formula, symmetry, case, functional, remark, result
AlBPSb, P3m1, at a pressure of 9 GPa, DFT (r2SCAN), doubtful, CBM effective mass 0.35 m0
ordered Sc0.5In0.5N, R-3m, -, DFT (PBEsol), -, hole conductivity effective mass (directional harmonic mean) 0.400 m0; Hill shear modulus 110.1 GPa; polycrystalline Young's modulus (Hill) 278.3 GPa; C11 386.9 GPa; C12 114.7 GPa